Simulation summary

formula; symmetry; system; theory; remark; result; experimental value
Co2ZnSi; Fm-3m, cubic; -; vdW-DF-cx; -; volume 11.0 Å³/atom; -
Li4ZnN2; R-3m, rhombohedral; (11-20) slab, 7.2 Å film; mBEEF; -; electron affinity 2.39 eV; -
Zn4SSe3; I-42m, tetragonal; neutral antisite selenium on the sulfur sublattice, 32-atom cell; DFT-r2SCAN; -; "mean outward shift of the defect site's first shell of neighbours 0.085 Å; largest shift of a host atom 0.086 Å"; -
IrIn3; P4_2/mnm, tetragonal; thallium incorporated on the indium sublattice (2-fold site), 1 in 24; SG4; -; density of states within about 0.4 eV of the Fermi level 0.316 states/eV per atom; -
Ir3Ni4; I4/mmm, tetragonal; -; DFT-PBEsol; -; density of states within about 0.4 eV of the Fermi level 1.538 states/eV per atom; -
Ca8BiSbTe4Br2; C222, orthorhombic; -; WC; -; energy of formation -1.53 eV/atom; -
Co2PtSi2; -; (100) film, about 13 Å thick (on the ordered crystal's own axes), with Ni for the outermost Co; DFT-PBEsol; -; work function 5.07 eV; -
BaCaAu2; Fm-3m, cubic; -; DFT-r2SCAN; -; lattice constant a 7.656 Å; -
MgSc2In; P4/mmm, tetragonal; zinc incorporated on the indium sublattice, 1 in 8; r2SCAN+SOC; doubtful: the average over energy may be far from the value at the Fermi level itself, and can even change the other way; density of states within about 0.4 eV of the Fermi level 0.794 states/eV per atom; -
TaNb3O10; P1, triclinic; -; DFT-r2SCAN; -; "lattice constant a 3.828 Å; lattice constant b 6.738 Å; lattice constant c 7.904 Å"; -
Cs3NaTe4; Immm, orthorhombic; (100) slab, 8.6 Å film; PET-MAD-S 1.6 (machine-learned potential); -; surface energy 0.25 J/m2; -
CsKNaP; P-3m1; (10-10) surface, 4.5 Å film; DFT-r2SCAN; -; surface energy 0.24 J/m2; -
In3GaSe2S2; P3m1, trigonal; neutral indium vacancy defect (site 5 of 6), 48-atom cell; DFT (LDA); doubtful; theoretical widest gap near the Fermi level 0.314 eV; -
Pd8SbSe2; C2/m, monoclinic; (110) slab, 7.7 Å film; DFT-PBEsol; -; surface energy 1.19 J/m2; -
Ti3CrN4; Cmmm, orthorhombic; -; DFT-r2SCAN; -; theoretical band gap 0.00 eV; -
LiCaBi; Pnma; (100) surface, 11.5 Å film; DFT-PBEsol; doubtful: the cell's symmetry or starting geometry may have kept it from a lower structure; ionization energy 3.39 eV; -
MoPt2; Cmcm, orthorhombic; neutral molybdenum vacancy defect, 36-atom cell, Pt-rich; DFT-r2SCAN; -; defect formation energy 1.78 eV; -
WSnS2Se2; Cm, monoclinic; -; r2SCAN+SOC; -; density of states within about 0.2 eV of the Fermi level 0.319 states/eV per atom; -
Mn3FeP2; Pm, monoclinic; chromium incorporated on the iron sublattice, 1 in 4; r2SCAN+rVV10; doubtful: it includes the strain energy of another functional's geometry; substitution energy 0.30 eV; -
La3Zn8GaIn3; P-1, triclinic; middle pair; DFT-HSE06; -; density of states within about 0.4 eV of the Fermi level 0.335 states/eV per atom; -
Zn8SSe7; R3m, rhombohedral; neutral antisite sulfur on the selenium sublattice (site 1 of 7), 48-atom cell; DFT-HSE06; -; "mean outward shift of the defect site's first shell of neighbours -0.087 Å; largest shift of a host atom 0.094 Å"; -
Y5PtS4; I4/mmm, tetragonal; -; DFT-PBEsol; -; energy of formation -1.92 eV/atom; -
Ti4Mn16AlGa3; P-43m, cubic; -; vdW-DF2; doubtful: it includes the strain energy of another functional's geometry; energy of mixing from TiMn4Al and TiMn4Ga in the F-43m structure -25.44 meV/atom; -
Cu2ZnSiS4; Pmn2_1, orthorhombic; iodine incorporated on the sulfur sublattice (site 1 of 3), 3.12% I; DD-r2SCANH; doubtful; theoretical widest gap near the Fermi level 1.371 eV; undoped Cu2ZnSiS4 (orthorhombic, wurtzite-derived, Pmn21): band gap 3.25 eV
Ga3AlSeTe5; Cm, monoclinic; antimony incorporated on the selenium sublattice, 1 in 5; DFT (LDA); doubtful: it includes the strain energy of another functional's geometry; substitution energy 1.42 eV; -
Y3PdAl3Si2; -; (10-10)-oriented slab, about 12 Å thick (on the ordered crystal's own axes), with La for the outermost Y; HISS; -; theoretical band gap 0.00 eV; -
CaLa2Te3; P-3m1, trigonal; neutral native lanthanum interstitial, 24-atom cell, from the pure elements; DFT-r2SCAN; -; defect formation energy 3.11 eV; -
Y3Pt2PdIn2Sn; Amm2, orthorhombic; (010) slab, 6.6 Å film; PET-OMat-S (machine-learned potential); -; surface energy 1.25 J/m2; -
YSc7N8; Fm-3m; neutral Sc vacancy (site 1 of 2), 32-atom cell, from the pure elements; optB88-vdW; doubtful: it includes the strain energy of another functional's geometry; defect formation energy 9.19 eV; -
inverse perovskite Rb3AuO; -; -; DFT-HSE06; -; "theoretical widest gap near the Fermi level 1.026 eV; theoretical gap between filled and empty levels 1.026 eV"; -
Tb2Pd2In; P4/mbm, tetragonal; (100) slab, 3.8 Å film; DFT-PBEsol; -; "mean distance to the nearest neighbour 2.696 Å; distance between the film's outermost nuclei 2.659 Å; shortest distance between two atoms 2.672 Å"; -
Hf2Ti2N3; P-1, triclinic; neutral native titanium interstitial, 35-atom cell; DFT-PBEsol; -; density of states within about 0.4 eV of the Fermi level 0.432 states/eV per atom; -